Calculations on a Hf–vacancy defect pair (Hf_Al–V_Al) in sapphire (Al₂O₃) (charge 0, spin 1, about C1 symmetry, nucleus: O with 4 Al at 1.85 to 2.10 Å, 5.55 Å from the atom with the most spin) with HSE06 hybrid DFT yield a principal component of A(¹⁷O) with the smallest absolute value of -5.57 MHz, a principal component of A(¹⁷O) with the second-largest magnitude of -5.68 MHz, a ¹⁷O HFC principal value Aii (greatest in magnitude) of -42.5 MHz and a core-polarization contribution to the ¹⁷O isotropic hyperfine coupling constant of 10.0 MHz.